DFT results

MgHgTe2 in Cm, monoclinic; HSE06 hybrid DFT; largest normal-mode wavenumber at the simulation cell's Brillouin-zone center 256.4 cm⁻¹
PbMg2HgTe4 in P2/m, monoclinic; r2SCAN meta-GGA; largest normal-mode wavenumber at the simulation cell's Brillouin-zone center 253.4 cm⁻¹